First-principles data

hydroxylated wurtzite ZnO(0001) surface with 5.6 OH per nm² in bridge sites, surface Zn atom (bonded to 4 O; 1.3 Å below the adsorbate-free surface's top heavy atom; one of 2 alike) beside intact adsorbed SiH2Cl2, adsorbed at an areal density of 0.92/nm² | r²SCAN ΔSCF on r²SCAN+rVV10 geometries (remark: its lab check passed, but had no case like this; the slab has an unscreened polarization field; at best metastable, as a reacted form is lower; a bond of the surface opens) | final-state relaxation term in BE(Zn 2p3/2) − BE(substrate Zn 2p3/2): 0.21 eV